First-principles data

* low-density amorphous InGaZnO4 (5.53 g/cm³), O atom (bonded to 2 In and 1 Ga; 2.84 Å from the defect) at interstitial H (charge +1; as a hydroxyl; nearest metals Ga at 2.4 Å, Ga at 2.6 Å, Zn at 2.6 Å, Zn at 2.9 Å and Ga at 3.0 Å): DFT (r2SCAN) (remark: such values missed their lab check; a learned potential made the glass) quadrupole coupling C_Q of ¹⁷O 4.33 MHz, field-gradient asymmetry η 0.42